{"compound": "layered hexagonal GaN alloyed with Li and Zr (12.5% and 25% of the cation sublattice, respectively), flat layers imposed", "system": "σ = 0, single SQS configuration, Ga30Zr12Li6N48", "method": "r²SCAN+rVV10", "remark": "not checked against measurements", "a-axis length [Å]": 3.453, "lattice parameter c [Å]": 4.609}
{"compound": "reaction Ru(PhEt)(chd)* → Ru(cyclo[CH2CHCHCHCHCH])(PhEt)* + H* on Ru(10-15) precovered with 5.9 CO per nm²", "system": "1.69 nm² cell, PhEt: ethylbenzene, chd: 1,3-cyclohexadiene", "method": "rev-vdW-DF2", "remark": "this method missed its lab check on clean surfaces' barriers", "transition-state energy referenced to the vapour-phase reactant [eV]": -4.11, "transition-state energy relative to that on the clean surface, both referenced to the gas phase [eV]": 1.15}
{"compound": "amorphous 2:1:2 indium-gallium-zinc oxide", "system": "O atom (bonded to 1 Ga and 2 Zn; to 1 In, 1 Ga and 2 Zn without the defect; 3.36 Å from the defect) at an O vacancy holding two H (charge +2; as one H on metal and a hydroxyl; the missing O was bonded to 2 In and 1 Zn; nearest metals In at 1.8 Å, Zn at 2.5 Å, Zn at 2.7 Å, In at 2.8 Å and Zn at 3.2 Å)", "method": "HSE06 on r²SCAN geometries", "remark": "such values missed their lab check; a learned potential made the glass; the structure isn't a minimum in HSE06; includes a lasting rearrangement of the glass", "¹⁷O quadrupolar coupling constant C_Q [MHz]": 3.44}
{"compound": "Mo(acac)2(ads) + O(ads) → Mo(acac)(ads) + CH3C(O)2CHC(CH3)O(ads) on Mo(111)", "system": "acac: acetylacetonate", "method": "rev-vdW-DF2", "remark": "this method puts whole depositions too far uphill", "reaction energy for separately adsorbed reactants and products [eV]": 0.53}
{"compound": "silicon-I", "system": "O_Si center, N↑ − N↓ equivalent to 0 μB at q = 0 and 1 μB at q = -1", "method": "HISS", "remark": "it has rearranged away from the named sites; a lower electronic state was found; such values missed their lab check", "relaxation energy in charge state 0, from the equilibrium geometry of charge state -1 [eV]": 0.16, "Huang–Rhys factor S for relaxation in charge state 0 from the geometry of charge state -1": 11, "effective phonon energy ħΩ in charge state 0, along the 0/-1 configuration coordinate [meV]": 14, "relaxation energy in charge state -1, from the equilibrium geometry of charge state 0 [eV]": 0.20, "Huang–Rhys factor S for relaxation in charge state -1 from the geometry of charge state 0": 12, "effective phonon energy ħΩ in charge state -1, along the 0/-1 configuration coordinate [meV]": 17}
{"compound": "amorphous In-Ga-Zn oxide (In:Ga:Zn = 3:1:2)", "system": "In atom (bonded to 5 O and 1 H; to 6 O without the defect; 2.02 Å from the defect) at an O vacancy holding two H (charge 0; as two H on metals; the missing O was bonded to 2 In, 1 Ga and 1 Zn; nearest metals In at 2.0 Å, In at 2.2 Å, Ga at 2.3 Å, Zn at 2.8 Å and Ga at 3.3 Å)", "method": "HSE06 on r²SCAN geometries", "remark": "such values missed their lab check, which had only other elements; a learned potential made the glass; includes a lasting rearrangement of the glass; the sign means little, as η is near 1", "¹¹⁵In nuclear quadrupole coupling constant (C_Q) [MHz]": -193}
{"compound": "monoclinic HfO2", "space_group": "P21/c", "system": "Ca on Hf's site next to Ta on Hf's site, charge -1, atom: Ca with 7 O at 2.20 to 2.40 Å, part of the defect", "method": "r²SCAN ΔSCF", "remark": "such values missed their lab check, which had only other elements", "Ca 2p binding energy minus that of calcium substituting for hafnium in charge state -2 [eV]": 0.33, "initial-state contribution to the Ca 2p core-level shift relative to substitutional Ca on the Hf site in charge state -2 [eV]": 0.33, "core-hole screening contribution to the Ca 2p binding-energy shift with respect to substitutional Ca_Hf with charge -2 [eV]": 0.00}
{"compound": "bare anatase TiO2(101)", "system": "O atom (bonded to C, and to Ti of the surface) of intact adsorbed acetic acid, coverage 0.86 per nm²", "method": "PBEsol ΔSCF on r²SCAN+rVV10 geometries", "remark": "not checked against measurements", "O 1s XPS chemical shift referenced to the O atom bonded to C in the free AcOH molecule [eV]": -0.35}
{"compound": "elementary step cyclo[CCHCHCHCH]* → cyclo[CCCHCHCH]* + H* on the Ir(100) surface", "method": "r²SCAN+rVV10//rev-vdW-DF2", "remark": "the same calculation in rev-vdW-DF2 missed its lab check", "forward activation barrier from the adsorbed reactant [eV]": 0.50}
{"compound": "tin-doped Hf0.5Zr0.5O2 in the polar Pca2_1 phase, Sn on 6.25% of cation sites", "system": "(111) epitaxial film, biaxial strain of +2%, alloy modelled by one Hf15Zr15Sn2O64 SQS, spatially uniform switching by oxygen transit through the metal planes, via Pbcm", "method": "r²SCAN+rVV10", "mean anion shift relative to the cation sublattice [Å]": 0.774, "path-averaged Z* per anion [e]": -2.05}
{"compound": "monoclinic ZrO2", "space_group": "P21/c", "system": "Cr on Zr's site, charge -1, spin 3/2, about C1 symmetry, nucleus: Zr with 7 O at 2.05 to 2.27 Å, 3.12 Å from the atom with the most spin", "method": "DD-PBE0 on HSE06 geometries", "net unpaired spin inside the atomic Voronoi polyhedron [electrons]": 0.002}
{"compound": "α-cristobalite SiO2(101) with OSiMe3 and OH coverages of 2.4 and 2.4 nm⁻²", "system": "C atom (in a molecule with no bond to the surface; bonded to H, O and C) of intact adsorbed benzaldehyde, coverage = 0.61/nm2", "method": "r²SCAN ΔSCF on r²SCAN+rVV10 geometries", "remark": "not checked against measurements; one of several forms of this termination; at best metastable, as a reacted form is lower; less sure, as electrons probably drifted into a level that the hole pulls down", "core-level C 1s binding-energy shift (relative to C bonded to H, O and C in gaseous benzaldehyde) [eV]": -0.65, "final-state (screening) part of the C 1s shift (relative to C bonded to H, O and C in gaseous benzaldehyde) [eV]": -1.07}